Computed values

Pd7Cd4Ga6 (Im-3m, No. 229) | r2SCAN | formation energy -0.4 eV/atom
spinel magnesium gallium oxide, (311) facet | r2SCAN (remark: may be polar) | surface energy 1.7 J/m2